{"formula": "monoclinic HfO2", "sg": "P2_1/c, no. 14", "case": "defect pair of Cu in an interstitial position and a C-for-O substitution, charge -1, on the O site with 4 Hf at 2.14 to 2.25 Å, atom: Cu with 3 O at 1.90 to 2.44 Å, 1 C at 1.92 Å and 5 Hf at 2.57 to 2.81 Å, part of the defect", "xc": "r²SCAN", "ground-state Bader charge of Cu [e]": 0.46}